Task: estimate the LDA result for rock-salt YN (Fm-3m, No. 225) (ε_biax = +1.6% in the (001) plane).
Answer: total energy per atom referenced to zero strain 8.657 meV atom⁻¹ and average in-plane stress (tensile positive) 5.995 GPa